{"formula": "LiBS2", "sg": "I-42d", "xc": "r2SCAN+rVV10", "density [g/cm³]": 2.33, "energy above competing phases [meV/atom]": -8, "cohesive energy [eV/atom]": 4.43}